DFT results

r2SCAN meta-GGA gives Li5NiSb2 (P-6m2, no. 187) (remark: the magnetic order is undecided) a largest atomic moment of 0.36 μB, a magnetisation of 0.03 T, a size of the spin polarisation at Fermi level of 65 % and a lead of parallel spins over the best other order of 0.0 meV per magnetic atom.